Calculations on Cs<sub>2</sub>K<sub>2</sub>BeAs<sub>2</sub> (cesium potassium beryllium arsenide) [R-3m, #166] with r2SCAN+D3(BJ) yield an average electron effective mass of 0.30 m_0.
With SevenNet-0 (machine-learned potential), we obtain for Z phase (CrNbN) (+3% shear strain between [100] and [001]) a softest optical mode frequency at q = 0 (negative if unstable) of 79.14 cm^-1.
With PBEsol, we obtain for ordered AlSb<sub>0.5</sub>As<sub>0.5</sub> [P4/mmm, #123] (+2.4% uniaxial strain along [110], other dimensions held) a computed band-gap energy of 0.0 eV.
With r2SCAN+D3(BJ), we obtain for Cl3IPt [C2/m] (-1.2% biaxial strain in the (001) plane) a volume of 25 Å³/atom.
Calculations on RhCdIn intermetallic [Imma, #74] with HSE06 yield a volume of 21 Å³/atom.
With LDA, we obtain for tetrabromosilane (SiBr<sub>4</sub>) [I-42m, #121] (at 4 GPa) a softest optical mode frequency at q = 0 (negative if unstable) of 74.80 cm^-1.
Calculations on LiGa<sub>2</sub>Ge (lithium gallium germanide) [P4/mmm, #123] with r2SCAN (remark: without LO-TO splitting) yield a highest optical phonon frequency at Γ of 298 cm^-1.
With r2SCAN, we obtain for MgAg<sub>2</sub>Sn intermetallic [P4/mmm, #123] a unit-cell parameter a of 4.298 angstrom, a c of 4.206 angstrom, a density of 7.668 g/cm³ and a mean NN distance of 3.007 angstrom.
With HISS+SOC, we obtain for SnPb2SiO8 [Cmmm] a computed minimum direct band gap of 2.348 eV.
With r2SCAN, we obtain for Al2STe2 [Imm2] a one-third of the trace of the high-frequency dielectric tensor of 5.915 and a n<sub>∞</sub> (orientational average) of 2.432.
Calculations on LaSb<sub>2</sub>O<sub>4</sub>Br [P4/mmm, #123] with LDA (remark: without LO-TO splitting) yield a highest optical phonon frequency at Γ of 526 cm^-1.
With LC-ωPBE, we obtain for Cu2CaSiSe4 [I-42m] a compression modulus of 57 GPa.
With PBEsol+DMFT, we obtain for NbRu2Al [Fm-3m] (-1.6% uniaxial strain along [001]) a largest screened d-shell local moment in the paramagnetic phase of 0.059 μ_B and a largest equal-time local magnetic moment of any d shell of 1.650 μ_B.
Calculations on RbKO (rubidium potassium oxide) [R-3m, #166] with r2SCAN (remark: doubtful) yield a directionally averaged hole effective mass (harmonic mean) of 3.802 m_0.
Calculations on manganese thiochromite (MnCr<sub>2</sub>S<sub>4</sub>) [P-1, #2] with HSEsol (remark: doubtful) yield an average electron effective mass of 0.78 m_0.
With PET-MAD-S 1.6 (machine-learned potential), we obtain for Au2AgZn [P4mm] (remark: doubtful: it relaxed to a cell whose proportions differ from the given one's by over 8%) an elastic constant C<sub>44</sub> of 38.78 GPa, a Poisson's ratio from the Hill-averaged bulk and shear moduli of 0.406, an isotropic aggregate V<sub>P</sub> of 3.025 km s⁻¹, a shear sound speed (polycrystalline) of 1.202 km s⁻¹ and a Debye temperature from elastic wave velocities of 158.9 K.
Calculations on InAl2N3 [P3m1] (+2.25% biaxial strain in the (10-10) plane) with r2SCAN yield a strain energy per atom of 13.47 meV per atom and a ⟨σ<sub>∥</sub>⟩ (tension positive) of 7.791 GPa.
Calculations on KHBr<sub>2</sub> [R-3m, #166] (-1.2% uniaxial strain along [1-100]) with TPSSh yield a computed band-gap energy of 5.6 eV.
With PET-OMat-S (machine-learned potential), we obtain for MoSi2C3 [P3m1] an elastic constant C<sub>44</sub> of 74.51 GPa, a Poisson's ratio from the Hill-averaged bulk and shear moduli of 0.300, an isotropic aggregate V<sub>P</sub> of 8.474 km s⁻¹, a shear sound speed (polycrystalline) of 4.526 km s⁻¹ and a Debye temperature from elastic wave velocities of 672.0 K.
With PBEsol, we obtain for Pt<sub>2</sub>InF<sub>8</sub> (platinum indium fluoride) [C2/m, #12] (+1% biaxial strain in the (010) plane) a volume of 15 Å³/atom.
Calculations on H2HgNCl [Pmma] (-0.5% uniaxial strain along [010]) with LDA yield a volume of 14 Å³/atom.
With B3LYP+SOC, we obtain for Ba<sub>2</sub>YLuO<sub>5</sub> (barium yttrium lutetium oxide) [P1, #1] a volume of 19 Å³/atom.
With HISS, we obtain for TiNb<sub>2</sub>RuN<sub>4</sub> (titanium niobium ruthenium nitride) [Pmm2, #25] a density of states N(E) averaged over approximately E<sub>F</sub> ± 0.2 eV of 0.117 states/eV per atom.
Calculations on BaCdF4 [Cmc21] with PBEsol yield a static k value of 11.